Computed values

With rev-vdW-DF2//r2SCAN+rVV10, we obtain for TiN(111), with a full layer of O in the places of the next N, after adsorbing 9.7 F per nm² (cell area 0.93 nm²) (remark: a rebuilt layer, which a real surface needn't reach) a WF of 6.64 eV and a modification-induced work function change, ΔΦ of 0.83 eV.

Calculations on a Ga atom (neighbours O at 1.87, 1.93, 1.98 and 2.02 Å; H at 1.79 Å; nearest metal Ga at 2.83 Å; 1.74 Å from the defect) at an O vacancy holding one H (charge 0; as H on metal; the missing O was bonded to 3 Ga; nearest metals Ga at 1.7 Å, Ga at 1.7 Å, Ga at 2.0 Å, Ga at 3.3 Å and Zn at 3.4 Å) in amorphous Ga-Zn oxide (Ga:Zn = 2:1) with LAK on r2SCAN geometries (remark: not checked against measurements; a learned potential made the glass; the isotropic part lacks core polarization; this form is never the stable one in HSE06) yield an isotropic ⁶⁹Ga hyperfine interaction A$_{iso}$ of 62.0 MHz, a smallest-magnitude principal value of the ⁶⁹Ga hyperfine tensor of 46.0 MHz, a principal ⁶⁹Ga HFCC (middle in magnitude) of 48.0 MHz and a ⁶⁹Ga hyperfine tensor eigenvalue of greatest magnitude of 91.0 MHz.

With LDA, we obtain for gallium- and lanthanum-codoped wurtzite AlN, with 4.17% and 4.17% of cation sites occupied, respectively (zero stress, one Al$_{44}$Ga$_{2}$La$_{2}$N$_{48}$ special quasirandom structure (SQS)) (remark: the same calculation in r2SCAN+rVV10 missed its lab check) a k$_{t}$^2 of 7.5 %.

With HSE06-D3(BJ)//r2SCAN+rVV10 with a ωB97M-V cluster correction, we obtain for the etch step (*O)2SiF2 + COF2(g) → (*O)SiF3 + *OCOF (COF2 breaking the Si-O back bond; once the site has reacted with 1 HF) on amorphous SiO2 with 4.1 OH per nm² (at the Si that starts bonded to F at 1.57, F at 1.58, O at 1.59 and O at 1.61 Å, whose 1.61 Å bond breaks, 1.45 nm² cell) (remark: not checked against measurements; one patch of a glass that a learned potential made; one site of one small amorphous model; the surface is metastable, as it has a lower form) an E$_{ads}$ = E(surface + reactant) − E(surface) − E(reactant) of -0.52 eV and a reaction energy ΔE$_{r}$ (product relative to isolated reactants) of -0.53 eV.

Calculations on Li on Al's site in CuAl2 (I4/mcm) with optB86b-vdW on r2SCAN geometries (remark: not checked against measurements) yield a defect formation energy of dissolved Li, chemical potentials fixed by bulk Li and bulk Al of 0.09 eV.

With r²SCAN, we obtain for interstitial C at the metastable form of the coincidence interface of Al-terminated θ-CuAl2(001) with N-terminated WC-type TaN(0001) (area per solute 1.08 nm², supercell with 3:15 surface cells, rotation angle 15°, in-plane strains in TaN of 0.1% and -3.7%) (remark: this method missed its lab check; an idealized interface, with no sites tried inside the TaN; the clean interface may be only metastable; a lower structure may exist; the fracture surfaces are metastable; a lower, rearranged form isn't counted; the conductor would break within itself first) a Rice-Wang change in cleavage work per impurity atom (negative when embrittling), impurity left on the TaN side of the cleaved interface of 0.14 eV and a segregation-induced change in W$_{sep}$ per unit area (solute staying on the TaN fracture surface) of 0.02 J/m2.

Calculations on an O atom (neighbours Zn at 1.91 Å (which has 4 O), Zn at 1.99 Å (3 O), In at 2.10 Å (6 O), Zn at 2.13 Å (5 O); 2.97 Å from the defect) at interstitial H (charge -1; as H on metal; nearest metals Zn at 1.6 Å, Zn at 1.7 Å, Ga at 2.8 Å, Zn at 3.3 Å and Ga at 3.3 Å) in amorphous In-Ga-Zn oxide (In:Ga:Zn = 2:1:2) with LAK ΔSCF on r2SCAN geometries (remark: not checked against measurements; a learned potential made the glass; usually not the lowest form at this charge; without the cell's charged background, about 0.2 eV higher per unit of positive charge) yield an O 1s XPS binding energy shift vs. the mean over O atoms in the defect-free film of 0.08 eV.

With rev-vdW-DF2, we obtain for Ta-doped Pt(111) (one substitutional Ta in the topmost layer) (remark: this method missed its lab check on pure metals) an E$_{sub}$ (Ta replacing Pt, solid Ta and Pt as references) of -2.62 eV and an energy change on moving the impurity to this site from an equivalent site 4.6 Å below the surface of 1.01 eV.

Calculations on Mo(CH3NCH2)(N(CH3)2)3 adsorbed on Mo(110) with optB88-vdW//rev-vdW-DF2 (remark: the same calculation in rev-vdW-DF2 missed its lab check) yield an E$_{f}$ (vs. Mo(s), CH$_{4}$(g), NH$_{3}$(g), H$_{2}$(g)) of 4.45 eV.

With r2SCAN+rVV10//rev-vdW-DF2, we obtain for the reaction Ta(NH3)Br3* → TaBr3* + NH3* on N-terminated ε-TaN(10-11) (remark: the same calculation in rev-vdW-DF2 missed its lab check) an intrinsic activation energy of the surface step, from the adsorbed reactant of 0.97 eV.

Calculations on the reaction Si-C + HBr → Si-Br + H-C of one molecule with one Si-C bond in amorphous SiCN:H with a hydrogen content of 39 at.% (simulation cell Si$_{36}$N$_{22}$C$_{28}$H$_{54}$) (at one 1.87 Å bond picked for a low product, with the attacked Si bonded to 1 H, 1 N and 2 C, and the leaving C to 4 Si at angles of 104°, 108° and 129° to the bond) with r2SCAN+rVV10 (remark: barely checked against measurements; the glass is a bond-switching model; probably about 0.2 eV too low, to judge by coupled cluster on molecules; the highest of 2 saddles) yield an energy of the transition state with respect to the separated reactants (free molecule and glass) of 0.92 eV and a ΔE‡ relative to the molecule's lowest minimum beside the bond of 1.36 eV.

Calculations on interstitial H in alpha-Al2O3 (R-3c) (charge -1, atom: O with 4 Al at 1.84 to 2.16 Å, 3.5 Å from the defect) with HSE06 ΔSCF on r2SCAN geometries (remark: such values missed their lab check) yield a change in oxygen 1s binding energy from its perfect-crystal value of -0.60 eV.

With one-shot HSE06 on r2SCAN+rVV10 orbitals and geometries, we obtain for an isolated slab with 6 metal-atom layers built from bulk antipolar Pbca Hf$_{0.5}$Zr$_{0.5}$O$_{2}$ in the (100) orientation (indexing cell 10.0 × 5.2 × 5.1 Å, alternate-plane Hf/Zr order, substitution per face: 1 × (2 F for one O) per 27 Å²) (remark: not checked against measurements) a surface energy (mean of both faces, relative to the crystal and free HF and H2O at 0 K) of 0.4 J/m2, an E$_{form}$ referenced to monoclinic P21/c bulk and free molecular HF and H$_{2}$O at 0 K of 154.5 meV per cation, a total energy of the corresponding bulk phase relative to the bulk m-phase (P21/c) of 54.8 meV per cation, an oxygen-to-fluorine substitution energy of the bare film per O replaced by 2 F (reactant HF, byproduct H$_{2}$O, negative if favorable) of -2.461 eV and a Δ(E$_{vac}$ − E$_{VBM}$) relative to the bare film (bulk VBM, mean of the two faces) of 1.18 eV.

With rev-vdW-DF2, we obtain for the Mo(NH)(CO)$_{3}$ adsorbate on the mixed molybdenum/nitrogen termination of beta-Mo$_{2}$N(001) a smallest bond length between Mo of the adsorbate and N of the surface of 2.16 Å, a shortest Mo_ads–Mo_surf distance of 2.63 Å, a smallest bond length between C of the adsorbate and Mo of the surface of 2.10 Å, a smallest bond length between O of the adsorbate and Mo of the surface of 2.18 Å, a smallest bond length between N of the adsorbate and Mo of the surface of 2.11 Å and a d$_{max}$(Mo-C) within the adsorbate of 2.21 Å.

With r2SCAN+rVV10//rev-vdW-DF2, we obtain for the reaction HI* → H* + I* on Si-terminated tetragonal MoSi2(112) precovered with 14.5 O per nm² (1.24 nm² cell) (remark: the same calculation in rev-vdW-DF2 missed its lab check on clean surfaces' barriers; the surface itself rearranges; the layer has a lower arrangement that the search missed; may include a further rebuilding of the surface; the products may have a lower form, or attract) a transition-state energy relative to the separately adsorbed products of 1.65 eV.

Calculations on the aqueous cleavage of the Si-C bond of Si(OH)3-CH2SiH3 (a cluster model of SiC or SiCO) by HF (4 further explicit waters, etchant at 1 mol/L, dissociative path) with ωB97M-V/SMD//B3LYP-D4 (remark: this method missed its lab check; the change with temperature is unreliable) yield a Gibbs free energy of activation ΔG‡ at 80 °C for the greatest climb from the reactants or any previously reached minimum of 170.4 kJ mol⁻¹ and a per-bond log10 TST rate (rate in s⁻¹) for 1 M etchant at T = 80 °C of -12.3.

With r2SCAN+rVV10, we obtain for a TiO$_{2}$/ZrO$_{2}$ superlattice (rutile phase, (110) stacking) (period of 1 + 3 cation planes, relaxed to zero stress, space group Pm, axes a ≤ b referred to the ideal rutile cell) (remark: this method missed its lab check; the cell is polar, so this may be a frozen ferroelectric's response; undoped rutile TiO2 comes out much too soft) a soft-mode frequency along the a axis of 179 cm^-1, a soft phonon frequency for polarization along b of 179 cm^-1, a polar soft-mode frequency ω$_{SM}$ along c of 266 cm^-1, a fraction of the a-axis ionic permittivity due to the soft mode of 0.20, a Δε$_{soft}$/ε$_{ion}$ along b of 0.20 and a soft-mode share of the c-axis lattice permittivity of 0.16.

Calculations on gaseous Cu(NH3) (name: amminecopper) with binary-encounter-Bethe (BEB) theory on Hartree-Fock orbitals with an ωB97M-V threshold (remark: not checked against measurements; Hartree-Fock's electronic state may differ from DFT's) yield a peak total electron-impact ionisation cross-section of 6.95 Å² and an E(σ$_{max}$) for electron-impact ionization of 74 eV.

With scalar-relativistic Hartree-Fock, we obtain for an isolated system of one neutral nitrogen atom and one neutral calcium atom (collision: head-on, energy: CM frame, electronic state: lowest found) (remark: not checked against measurements; the basis may hold a barely bound electron too tightly) a minimum approach distance at an energy of 300 eV of 0.547 Å.

Calculations on the transition state of the gas-phase reaction RuO4 + SiH(OSiH3)3 → RuH(O)3(OSi(OSiH3)3) (singlet path; second reactant: a molecular model of a hydride; surface modeled: silica) with ωB97X-D3(BJ) yield a magnitude of the imaginary vibrational frequency of 214 cm^-1, an internuclear distance R(Ru–Si) of the additional bond between the two reactant fragments of 2.82 Å, a Ru-Si Mayer bond order (extra bond between the reactants) of 0.21 and a q$_{Hirshfeld}$ (first reactant fragment) of 0.10 e.

With r²SCAN, we obtain for a Cr substitutional on Ga (CrGa) in InGaZnO$_{4}$ (P2/m) (ordered-cation model, N↑ − N↓ equivalent to 2 μB at q = +1 and 3 μB at q = 0) (remark: this method missed its lab check) a transition level ε(0/+1) measured from the VBM of 1.45 eV and a transition level ε(0/+1) measured down from the CBM of 0.34 eV.

With HSE06 ΔSCF, we obtain for an O atom (bonded to 3 Si at 1.74 to 1.80 Å; 0.1 Å from the defect's centre; 3.0 Å into the amorphous Si4O5N2 from the interface) at an N vacancy (charge +1; 3.0 Å into the amorphous Si4O5N2 from the interface) in a stack of Si$_{4}$O$_{5}$N$_{2}$-covered Si(001) (remark: atoms' shifts narrowly missed their lab check; one small model of the interface; atoms move off their sites) an O 1s CLS vs. mean BE inside defect-free a-Si$_{4}$O$_{5}$N$_{2}$ of 2.23 eV.

Calculations on a 0°-aligned MoS$_{2}$ homobilayer with a lateral offset midway between those of AbA BcB and AbA CaC stacking (with +4% biaxial strain applied, stacking notation starts at the bottom, capitals mark anions) with rev-vdW-DF2 (remark: not checked against measurements; sensitive to the choice of valence shells) yield a total energy referenced to the AbA BcB-stacked structure of 18.83 meV per unit cell and a van der Waals gap (distance between facing atomic planes) of 3.077 Å.

With scalar-relativistic r2SCAN, we obtain for an isolated pair of neutral Mg and Cl atoms (lowest electronic state found, spin-unrestricted) a difference between the numbers of majority- and minority-spin electrons at 0.125 Å of 1, a difference between the numbers of majority- and minority-spin electrons at 0.15 Å of 1, a difference between the numbers of majority- and minority-spin electrons at 0.2 Å of 1, a difference between the numbers of majority- and minority-spin electrons at 0.25 Å of 1, a difference between the numbers of majority- and minority-spin electrons at 0.3 Å of 3 and a difference between the numbers of majority- and minority-spin electrons at 0.35 Å of 3.

With r2SCAN+rVV10, we obtain for the reaction Si-CH3 + H2O → Si-OH + CH4 of one molecule with one Si-CH3 bond in hydrogenated amorphous silicon carbide (SiC:H) with 42% H (modelled as Si40C44H60) (at one 1.89 Å bond picked as typical, with the attacked Si bonded to 4 C, and the leaving C to 3 H and 1 Si at angles of 104°, 109° and 122° to the bond, before the molecule comes) (remark: the glass is a bond-switching model) a partial charge of the attacked silicon from Bader analysis of 2.79 e and an AIM charge on the departing carbon atom of -0.72 e.

Calculations on the aqueous cleavage of the Si-N bond of Si(NH2)2(OH)-NHSiH3 (a cluster model of silicon nitride) by H2F3⁻ (3 further explicit waters, etchant at 1 mol/L, associative path) with LC-ωPBE-D3(BJ)/SMD//B3LYP-D4 (remark: this method missed its lab check; probably overstates the barrier, as another protonated group would leave first; ωB97M-V's Si-N barriers are far below those from measured etch rates) yield a Gibbs free energy of activation ΔG‡ at 25 °C for the greatest climb from the reactants or any previously reached minimum of 47.9 kJ mol⁻¹ and a per-bond log10 TST rate (rate in s⁻¹) for 1 M etchant at T = 25 °C of 4.4.

With HSE06, we obtain for fcc Ir (Fm-3m) (remark: not checked against measurements) a ρ₀λ figure of merit in the constant-mean-free-path approximation of 3.91 ×10⁻¹⁶ Ω m².

Calculations on an interstitial Cl atom (Cl$_{i}$) in OsAl (Pm$\bar{3}$m) (P_HCl = P_H$_{2}$ = 1 bar, solid solution only, compounds not considered) with RPBE on rescaled r2SCAN geometries (remark: not checked against measurements) yield a common logarithm of the equilibrium Cl-to-host atom ratio in solid solution at 100 °C of -101.3, a common logarithm of the equilibrium Cl-to-host atom ratio in solid solution at 400 °C of -58.5 and a common logarithm of the equilibrium Cl-to-host atom ratio in solid solution at 800 °C of -38.6.

With B2GP-PLYP-D3(BJ)//ωB97X-D3(BJ), we obtain for the gas-phase dissociative electron attachment e⁻ + B(OH) → B + OH⁻ (remark: not checked against measurements) a thermodynamic threshold (T = 0 K) of 4.94 eV.

With HSE06 on r2SCAN geometries, we obtain for an O atom (bonded to 3 Ga; 2.69 Å from the defect) at an O vacancy (charge +2; the missing O was bonded to 4 Ga; nearest metals Ga at 2.1 Å, Ga at 2.2 Å, Ga at 2.3 Å, Ga at 2.4 Å and Ga at 3.3 Å) in Ga$_{2}$O$_{3}$ with an amorphous structure (remark: such values missed their lab check; a learned potential made the glass) a ¹⁷O NMR quadrupolar coupling parameter C_Q of 6.66 MHz.

Calculations on a Ga atom (bonded to 4 O; 3.51 Å from the defect) at interstitial H (charge +1; as a hydroxyl; nearest metals Ga at 2.3 Å, Zn at 2.6 Å, Ga at 2.9 Å, In at 3.1 Å and Ga at 3.2 Å) in amorphous In-Ga-Zn oxide (In:Ga:Zn = 2:2:1) with r²SCAN (remark: not checked against measurements; a learned potential made the glass; includes a lasting rearrangement of the glass; without the cell's charged background, about 0.2 eV higher per unit of positive charge; with the core hole its sign may differ) yield an initial-state Ga 1s core-level shift (CLS) from the mean Ga binding energy in the defect-free film of -0.13 eV and a change in the atom's initial-state Ga 1s binding energy on introducing the defect of 0.05 eV.

With RPBE//r2SCAN+rVV10, we obtain for the reaction N-H* + HfCl4 → N-HfCl3* + HCl (first ligand exchange) on NH$_{2}$- and H-covered GaN(10$\bar{1}$0), each outermost Ga bearing one NH$_{2}$ and each outermost N one H (surface supercell of 0.99 nm²) (remark: r2SCAN+rVV10 missed its lab check on barriers; a higher saddle may lie on the way) an activation energy from the adsorbed state of 0.98 eV, an E$_{TS}$ relative to separated reactants of 0.31 eV, a reverse barrier from the adsorbed products of 0.35 eV and an energetic span δE, max(E$_{j}$ − E$_{i}$) with state j after state i, desorption included of 1.55 eV.